Simulation summary

H segregant at the N-terminated Ir(111)/WC-type TaN(0001) coincidence interface, ground-state solute site, one solute per 1.02 nm² of interface, lattice-matched at 16:13 surface cells with a 13.9° twist, TaN strained by 2.7% and 2.7% / r2SCAN (remark: an idealized interface, with no sites tried inside the TaN) / shortest H–N interatomic distance involving the solute: 1.02 angstrom / H solute charge from Bader analysis: 0.40 e / hydrogen solute atomic volume from Voronoi analysis: 18.2 Å³